Calculated properties

formula	symmetry	system	method	result
CsInBr3	R-3, No. 148	(10-10) slab, 9.4 Å thick	GAM	EA 4.0 eV
CdZn3S3Se	P3m1	neutral Zn-on-Cd antisite (next to 4 S), 48-atom cell, from the pure elements	r2SCAN	formation energy -0.5 eV
SrAu2Ga2Sn	-	(11-20) surface slab, slab thickness of about 9 Å	HSE06	calculated bandgap energy 0.0 eV
indium(II) sulfide	Pnnm, No. 58	point defect Al_S, 1/16 substitution	r2SCAN+SOC	calculated energy separation between the highest filled and lowest empty states 0.000 eV
Zr4InC2Se	P-6m2, No. 187	-	r2SCAN	density of states within about 0.4 eV of the Fermi energy 0.234 states/eV per atom
Au5Ag2In3	C2/c, No. 15	-	PBEsol	density of states within about 0.4 eV of the Fermi energy 0.300 states/eV per atom
MgLaNi2Ga2	P-3m1, No. 164	(11-20) slab, 4.2 Å thick	HSE06	density of states within about 0.2 eV of the Fermi energy 0.547 states/eV per atom
MgCdZnTe3	Imm2, No. 44	-	PBEsol	bulk modulus 42 GPa